First-principles data

gas-phase reaction Ti(NMe2)3(SMe) → Ti(NMe2)3 + SMe
functional: a collision-limit estimate on ωB97M-V//PBE0-D3(BJ)
remark: not checked against measurements; unsure, as CCSD(T) disagrees
log10 of the upper limit to the high-pressure-limit rate constant (s⁻¹) at 200 °C: -16.1
log10 of the upper limit to the high-pressure-limit rate constant (s⁻¹) at 300 °C: -10.0
log10 of the upper limit to the high-pressure-limit rate constant (s⁻¹) at 400 °C: -5.8

the gas-phase reaction BMe2(NEtMe) → BMe(NEtMe) + Me
functional: a collision-limit estimate on ωB97M(2)//PBE0-D3(BJ)
remark: not checked against measurements
log10 of the upper limit to the high-pressure-limit rate constant (s⁻¹) at 200 °C: -28.6
log10 of the upper limit to the high-pressure-limit rate constant (s⁻¹) at 300 °C: -20.3
log10 of the upper limit to the high-pressure-limit rate constant (s⁻¹) at 400 °C: -14.5

gas-phase reaction Hf(NMe2)3(NEt2) → Hf(NMe2)2(NEt2) + NMe2
functional: a collision-limit estimate on ωB97M-V//PBE0-D3(BJ)
remark: not checked against measurements
log10 of the upper limit to the high-pressure-limit rate constant (s⁻¹) at 200 °C: -23.8
log10 of the upper limit to the high-pressure-limit rate constant (s⁻¹) at 300 °C: -16.1
log10 of the upper limit to the high-pressure-limit rate constant (s⁻¹) at 400 °C: -10.8

gas-phase reaction InH2(hmds) → InH2 + hmds, hmds: bis(trimethylsilyl)amido
functional: a collision-limit estimate on CCSD(T)//PBE0-D3(BJ)
remark: not checked against measurements
log10 of the upper limit to the high-pressure-limit rate constant (s⁻¹) at 200 °C: -19.8
log10 of the upper limit to the high-pressure-limit rate constant (s⁻¹) at 300 °C: -13.0
log10 of the upper limit to the high-pressure-limit rate constant (s⁻¹) at 400 °C: -8.3

gas-phase reaction Hf(tBu)(OMe)3 → Hf(OMe)3 + tBu
functional: a collision-limit estimate on PBE0-D3(BJ)
remark: not checked against measurements
log10 of the upper limit to the high-pressure-limit rate constant (s⁻¹) at 200 °C: -6.4
log10 of the upper limit to the high-pressure-limit rate constant (s⁻¹) at 300 °C: -1.5
log10 of the upper limit to the high-pressure-limit rate constant (s⁻¹) at 400 °C: 1.9

the gas-phase reaction SbCl2(NCO) → SbCl2 + NCO
functional: a collision-limit estimate on CCSD(T)//PBE0-D3(BJ)
remark: not checked against measurements
log10 of the upper limit to the high-pressure-limit rate constant (s⁻¹) at 200 °C: -17.6
log10 of the upper limit to the high-pressure-limit rate constant (s⁻¹) at 300 °C: -11.3
log10 of the upper limit to the high-pressure-limit rate constant (s⁻¹) at 400 °C: -7.0

gas-phase reaction Mn(CO)5 → Mn(CO)4 + CO
functional: a collision-limit estimate on r2SCAN-D4//PBE0-D3(BJ)
remark: not checked against measurements; a ground state's spin is unsure
log10 of the upper limit to the high-pressure-limit rate constant (s⁻¹) at 200 °C: -3.6
log10 of the upper limit to the high-pressure-limit rate constant (s⁻¹) at 300 °C: 0.2
log10 of the upper limit to the high-pressure-limit rate constant (s⁻¹) at 400 °C: 2.9

the gas-phase reaction SnMe2(OH)2 → SnMe2(OH) + OH
functional: a collision-limit estimate on r2SCAN-D4//PBE0-D3(BJ)
remark: not checked against measurements
log10 of the upper limit to the high-pressure-limit rate constant (s⁻¹) at 200 °C: -23.8
log10 of the upper limit to the high-pressure-limit rate constant (s⁻¹) at 300 °C: -16.5
log10 of the upper limit to the high-pressure-limit rate constant (s⁻¹) at 400 °C: -11.4

the gas-phase reaction Ru(C4H6)(CO)3 → Ru(CO)3 + butadiene, C4H6: butadiene
functional: a collision-limit estimate on ωB97M-V//PBE0-D3(BJ)
remark: not checked against measurements
log10 of the upper limit to the high-pressure-limit rate constant (s⁻¹) at 200 °C: -9.7
log10 of the upper limit to the high-pressure-limit rate constant (s⁻¹) at 300 °C: -4.4
log10 of the upper limit to the high-pressure-limit rate constant (s⁻¹) at 400 °C: -0.7

gas-phase reaction NbO(NEt2)3 → NbO(NEt2)2 + NEt2
functional: a collision-limit estimate on ωB97M(2)//PBE0-D3(BJ)
remark: not checked against measurements
log10 of the upper limit to the high-pressure-limit rate constant (s⁻¹) at 200 °C: -18.8
log10 of the upper limit to the high-pressure-limit rate constant (s⁻¹) at 300 °C: -11.9
log10 of the upper limit to the high-pressure-limit rate constant (s⁻¹) at 400 °C: -7.1

gas-phase reaction [ZnMe(SMe)]2 → 2 ZnMe(SMe)
functional: a collision-limit estimate on r2SCAN-D4//PBE0-D3(BJ)
remark: not checked against measurements
log10 of the upper limit to the high-pressure-limit rate constant (s⁻¹) at 200 °C: 7.2
log10 of the upper limit to the high-pressure-limit rate constant (s⁻¹) at 300 °C: 9.3
log10 of the upper limit to the high-pressure-limit rate constant (s⁻¹) at 400 °C: 10.7

gas-phase reaction Li(acac) → Li + acac, acac: acetylacetonato
functional: a collision-limit estimate on CCSD(T)//PBE0-D3(BJ)
remark: not checked against measurements
log10 of the upper limit to the high-pressure-limit rate constant (s⁻¹) at 200 °C: -35.5
log10 of the upper limit to the high-pressure-limit rate constant (s⁻¹) at 300 °C: -26.3
log10 of the upper limit to the high-pressure-limit rate constant (s⁻¹) at 400 °C: -19.8